| Crystal | Symmetry | Case | Theory | Remark | Result |
|---|---|---|---|---|---|
| Lu2O4 | C2/m, no. 12 | O vacancy (VO), 4i site at (0.4, 0, 0.55) | r2SCAN with HSE06 band edges | - | unpaired electrons (charge 0) 0.00; unpaired electrons (charge -1) 1; unpaired electrons (charge -2) 2; unpaired electrons (charge -3) 1; unpaired electrons (charge -4) 0.00 |
| lapieite (NiCuSbS3) | - | Cu vacancy (VCu), in the growth regime where the defect forms most readily | r2SCAN with HSE06 band edges | - | formation energy with Fermi level in mid gap 0.49 eV |
| C15 Mo2Zr (100) | - | outermost layer half a plane of Mo, subsurface Zr | r2SCAN | - | surface energy 2.81 J/m2 |
| CuBiS2 | Pnma, no. 62 | S vacancy (VS), 4c site (0.38, 0.25, 0.68) | HSE06 | further charges may be stable | transition level above valence band (+2/0) 0.44 eV; transition level below conduction band (+2/0) 0.86 eV |
| C14 YMg2 | P63/mmc | (10-11) surface, ending in 2 Mg over Mg | r2SCAN | - | work function 3.62 eV |
| Sn3As2Te2S4 | R-3m, no. 166 | - | HSE06 | - | theoretical layer band gap 0.35 eV |
| PtRb2Cl6 | Fm-3m, no. 225 | - | r2SCAN+rVV10 with HSE06 band edges | only lower bounds | p type limit above valence band -0.17 eV; n type limit below conduction band -0.64 eV |
| Ba3Zr2O7 | I4/mmm | (100) surface, ending in Ba3Zr2O7 over Ba3Zr2O7, from the bulk band edges | HSE06 | - | electron affinity 0.49 eV |
| aktashite (Hg3Cu6As4S12) | - | Co dopant on an As site (CoAs), Wyckoff site 9b, x = 0.17, y = 0.12, z = 0.99 | r2SCAN with HSE06 band edges | - | unpaired electrons (charge 0) 4; unpaired electrons (charge -1) 3 |
| CuRhSiS4 | Imma | (011) surface, ending in half a plane of Rh over Cu, from the bulk band edges | r2SCAN | - | ionization potential 4.81 eV |
| AgPt2Pd3 (101) | P4/mmm, no. 123 | outermost layer PdPt, subsurface PdAg | r2SCAN | - | work function 4.89 eV |
| Sr3O6As (010) | Cmc2_1, no. 36 | outermost layer 2 O, subsurface O, As and 3 Sr, from the bulk band edges | HSE06 | - | electron affinity 4.60 eV |
| sulvanite-type VCu3Se4 | - | vanadium-on-Cu antisite, in the growth regime where the defect forms most readily | r2SCAN with HSE06 band edges | further charges may be stable | formation energy with Fermi level at valence band top (charge +2) 0.95 eV; formation energy with Fermi level at valence band top (charge +1) 0.52 eV; formation energy with Fermi level at valence band top (charge 0) 1.22 eV; formation energy with Fermi level at valence band top (charge -1) 2.62 eV |
| Bi4Si3O12 (110) | I-43d, no. 220 | outermost layer half a plane of O, subsurface half a plane of Bi, half a plane of O, Si, 2 O, Bi, O, O, Si, O, O, Bi, 2 O, Si and 2 O, from the bulk band edges | r2SCAN | - | electron affinity 2.10 eV |
| CdS | P6_3mc, no. 186 | H in an interstitial position (H_i), in the growth regime where the defect forms most readily | r2SCAN+rVV10 with HSE06 band edges | - | formation energy with Fermi level in mid gap 1.28 eV |
| CdAlBiTe | R3m | neutral Al vacancy, Al-rich | r2SCAN+rVV10 | - | unrelaxed formation energy 2.63 eV |
| YOF | Pnma | (201) surface, ending in OF over O, from the bulk band edges | HSE06 | - | electron affinity 0.42 eV |
| Hf3ZrO8 | I-42m | - | r2SCAN | - | energy above hull 43 meV/atom; cohesive energy 7.70 eV/atom; density 9.37 g/cm³; formation energy with spin-orbit coupling -3.740 eV/atom |
| VCr2Te4 (001) | C2/m, no. 12 | outermost layer Cr, subsurface Te | r2SCAN | - | work function 3.99 eV |
| CdZnS2 | Pna21 | Ni on Zn's site, in the growth that favours it most | r2SCAN with HSE06 band edges | - | formation energy with Fermi level in mid gap 0.45 eV |
| Ca5Si2N6 | C2/m, no. 12 | neutral N vacancy (VN), 4i, frac. coords. 0.36 0 0.07, μ_N at the N-rich limit | r2SCAN | - | formation energy 3.98 eV |
| CdKSb | P4/nmm, no. 129 | - | r2SCAN+rVV10 with HSE06 band edges | - | p type limit above valence band -0.85 eV; n type limit below conduction band -0.56 eV |
| Y2CaTe2Se2 (10-1) | P2/m, no. 10 | outermost layer half a plane of YSe2, subsurface Te, from the bulk band edges | r2SCAN+rVV10 | - | electron affinity 4.56 eV |
| GaNi6W | P4/mmm, no. 123 | - | r2SCAN | - | formation energy -0.16 eV/atom |
| Os2La3O10 (111) | C2/m, no. 12 | outermost layer half a plane of O, subsurface O, O, La, OsO, O and O, from the bulk band edges | HSE06 | - | electron affinity 4.57 eV |
| CrCu2S4 | P-42m, no. 111 | - | HSE06 | - | theoretical layer band gap 1.25 eV |
| CdGaON | Pca21 | Ga vacancy | r2SCAN with HSE06 band edges | - | zero phonon line (hole capture at charge +1) 0.94 eV; relaxation energy (hole capture at charge +1) 0.52 eV; mean phonon energy (hole capture at charge +1) 38 meV; lower bound on the Huang Rhys factor (hole capture at charge +1) 13.5; classical barrier to nonradiative capture (hole capture at charge +1) 0.08 eV; emission peak if radiative (hole capture at charge +1) 0.42 eV |
| InGaZnO4 | P2/m | Hf on In's site next to Mg on Zn's site, an ordered alloy | HSE06 | shallow levels aren't counted | only stable charge 1 e |
| Bi2AsS2 | C2/m, no. 12 | neutral S vacancy (VS), 4i, frac. coords. 0.33 0 0.42, μ_S at the S-rich limit | r2SCAN+rVV10 | - | formation energy 1.67 eV |
| Hf3Ba2O8 (100) | C2/m, no. 12 | outermost layer Ba, subsurface 4 O, from the bulk band edges | HSE06 | - | ionization potential 3.94 eV |
| ordered GeSe0.75S0.25 | P-1, no. 2 | F dopant on a Se site (FSe), Wyckoff position 2i (0.3, 0.81, 0.85), at the chemical potential limit that most favours the defect | r2SCAN+rVV10 with HSE06 band edges | - | formation energy with Fermi level at valence band top (charge +1) 0.52 eV; formation energy with Fermi level at valence band top (charge 0) 1.77 eV; formation energy with Fermi level at valence band top (charge -1) 2.55 eV |
| PdAsF6Br | P1, no. 1 | - | r2SCAN+rVV10 | - | layer spacing in the crystal 4.19 Å; shortest contact between layers 2.69 Å |